Simulation summary

An F atom (bonded to C, and to Ru of the surface; F-C 1.48 Å, F-surface Ru 2.24 Å) of intact adsorbed hexafluorobutadiene on bare Ru(0001) (coverage 0.99 per nm²) was studied in r2SCAN+rVV10, where its z − z(top heavy atom of the adsorbate-free surface) equals 2.1 Å.
Within r2SCAN+rVV10, a Cl atom (bonded to Ta; Cl-Ta 2.35 Å; one of 4 alike) of intact adsorbed TaCl5 on low-cristobalite SiO2 (101) facet terminated by single silanols at 4.9/nm² (θ = 0.61 nm⁻²) is found to have a z − z(top heavy atom of the adsorbate-free surface) of 2.0 Å.
An N atom (in C6H18N3Si; bonded to 2 C and Si; N-C 1.44 to 1.45 Å, N-Si 1.74 Å) of reacted SiH(NMe2)3 (split into C6H18N3Si (on Ru) and H (on Ru)) on clean (110) surface of RuAl (θ = 1.00 nm⁻²) was studied in r2SCAN+rVV10 (remark: other products may be lower), where its z − z(top heavy atom of the adsorbate-free surface) equals 3.5 Å.
An F atom (bonded to Mo; F-Mo 1.86 Å) of intact adsorbed MoF6 on O-covered Mo(110) (0.50 ML, threefold sites, 2×1) (θ = 0.89 nm⁻²) was studied in r2SCAN+rVV10 (remark: partly dissociated, with a bond stretched by over 18%; at best metastable, as a reacted form is lower; a bond of the surface opens), where its z − z(top heavy atom of the adsorbate-free surface) equals 3.3 Å.
A Cl atom (bonded to Si; Cl-Si 2.15 Å) of intact adsorbed SiHCl3 on a-InGaZnO4 (6.9 OH/nm²) (θ = 0.86 nm⁻²) was studied in r2SCAN+rVV10 (remark: one small patch, and a learned potential made the glass; the surface is metastable, as it has a lower form; at best metastable, as a reacted form is lower; a bond of the surface opens), where its z − z(top heavy atom of the adsorbate-free surface) equals 1.3 Å.
An F atom (bonded to Si, and to Al of the surface; F-Si 1.74 Å, F-surface Al 1.84 Å) of intact adsorbed SiF4 on bare alpha-Al2O3 (0001) (θ = 0.73 nm⁻²) was studied in r2SCAN+rVV10 (remark: partly dissociated, with a bond stretched by over 18%; a bond of the surface opens), where its z − z(top heavy atom of the adsorbate-free surface) equals 1.9 Å.